{"compound": "α-cristobalite SiO2(101) with 4.9 single silanols per nm²", "system": "band of the skeletal bend at N bonded to two C and Hf (mixed with the Hf-N stretch of N bonded to two C and Hf; the higher in wavenumber of 2 such; one mode per cell) at the reacting site after the step O-H* + Hf(NEtMe)4 → O-Hf(NEtMe)3* + HNEtMe, 1.6 nm² cell", "method": "rev-vdW-DF2", "remark": "not checked against measurements; the product may have lower forms", "integrated IR absorption intensity per cell, polarised along the surface normal [km/mol]": 0.2}
{"compound": "otherwise H-saturated Si(110) surface", "system": "band of the bend of GeH bonded to Ge and two Si (2 modes per cell) at the reacting site after the step Si2H6(g) → Si2H5* + H* (at two bonded surface atoms (bare Ge and bare Ge)), 1.3 nm² supercell", "method": "DFT (PBEsol)", "remark": "not checked against measurements; the product may have lower forms; rough, from few k-points", "per-cell infrared absorption intensity summed over x and y in the surface plane [km/mol]": 560}
{"compound": "β-Si3N4(0001) with 6.0 NH2 and 6.0 NH per nm²", "system": "band of the scissor of SiH2 bonded to I and N (one mode per cell) at the reacting site after the step N-H* + SiH2I2 → N-SiH2I* + HI, 1.5 nm² cell", "method": "DFT (PBEsol)", "remark": "not checked against measurements; the product may have lower forms; rough, from few k-points", "per-cell infrared absorption intensity summed over x and y in the surface plane [km/mol]": 120}